PET-MAD-S 1.6 (machine-learned potential) run on Si2CGe [No. 156], neutral V_Ge, 36-atom cell, μi = μi(pure element) finished: E_f = -0.5 eV
MACE-MPA-0+D3(BJ) (machine-learned potential) run on ScAlO3 [R3c], neutral Al-on-Sc antisite, 40-atom cell, from the pure elements finished: E_f = 1.8 eV
DFT (PBEsol) run on B27 TiSi, neutral V_Si, supercell size: 32 atoms, chemical potential limit: Si-rich finished: E_f = 3.0 eV
MACE-MPA-0 (machine-learned potential) run on In2Ga2AlP5 [No. 8], neutral V_P (next to 2 Ga and 2 In), 30-atom cell, μi = μi(pure element) finished: E_f = 2.0 eV
DFT (PBE) run on BiFe2AlO6 [No. 146], neutral V_Al, 40-atom cell, μi = μi(pure element) (remark: doubtful) finished: E_f = 6.7 eV
LAK run on 9R Li [R-3m], neutral Li vacancy (site 2 of 2), 48-atom cell, from the pure elements (remark: doubtful: it includes the strain energy of another functional's geometry) finished: E_f = 0.7 eV
PET-OMat-S+D3(BJ) (machine-learned potential) run on TiSiC2 [No. 186], neutral C_Si, 32-atom cell, μi = μi(pure element) finished: E_f = 4.7 eV
DFT-LDA run on Al3GaO6 [R3], neutral Al vacancy (site 3 of 3), 40-atom cell, from the pure elements (remark: doubtful: it includes the strain energy of another functional's geometry) finished: E_f = 12.6 eV
PET-OMat-S+D3(BJ) (machine-learned potential) run on GaAl4As5 [No. 44], neutral V_As (next to 4 Al), 30-atom cell, μi = μi(pure element) finished: E_f = 3.7 eV
DFT (PBEsol) run on WMoS2Se2 [No. 187], neutral V_Mo, 24-atom cell, μi = μi(pure element) (remark: doubtful: it includes the strain energy of another functional's geometry) finished: E_f = 6.9 eV
r²SCAN+rVV10 run on graphite (C) [No. 194], neutral Li_i, 48-atom cell, μi = μi(pure element) (remark: doubtful) finished: E_f = 0.1 eV
vdW-DF run on Mg17Tl6Al6 [No. 5], neutral V_Tl (next to 1 Al, 9 Mg and 2 Tl), 29-atom cell, μi = μi(pure element) (remark: doubtful: it includes the strain energy of another functional's geometry) finished: E_f = -1.1 eV